Computed values

Task: estimate the hybrid DFT (HSE06) result for substitutional tantalum on the molybdenum site (Ta_Mo) (site 2 of 2) in β-MoMgO4 in C2/m (1 in 4).
Answer: lattice constant a 10.28 Å, lattice constant b 9.410 Å, lattice constant c 7.045 Å, mean distance from the doped site to its 4 nearest neighbours 1.843 Å and change in volume per atom 1.090 %